Calculated properties

1. Ni₅U (F4̄3m), under biaxial strain of +3% in the (001) plane: DFT (PBEsol) atomic volume 12.7 A^3/atom
2. GaAlSb2 (P-4m2), P-4m2 order with 67% unlike pairs: DFT (r2SCAN) relative energy taking the P4̄m2 atomic ordering with 22% unlike-species pairs as zero 2.400 meV per atom
3. CuAu₃Sc₄ (P4/mmm), under biaxial strain of +1.5% in the (001) plane: mBEEF density of states within about 0.2 eV of the Fermi energy 0.634 states/eV per atom
4. ordered LaTa₀.₅Nb₀.₅O₄ (C2), under biaxial strain of +1.6% in the (100) plane: evGW0@r2SCAN calculated lowest direct bandgap 6.217 eV
5. ordered In₀.₆Ga₀.₄P₀.₄As₀.₆ (Cm): DFT (LDA) (remark: doubtful: the gap is so narrow that the bands may be crossed or inverted) calculated E_g 0.05 eV
6. ordered In₀.₇₅Ga₀.₂₅Te, 2D sheet, uniaxial Δa/a_0 = -1.5%, with a the shortest lattice vector: DFT (r2SCAN) (remark: doubtful) EA 3.90 eV
7. ordered W₀.₆Mo₀.₄Ru (P4/mmm): OFR2 density of states within about 0.2 eV of the Fermi energy 0.999 states/eV per atom
8. C₂H₁₀BN (P2₁/c), at 1.5 gigapascals: r2SCAN+D3(BJ) atomic volume 7.2 A^3/atom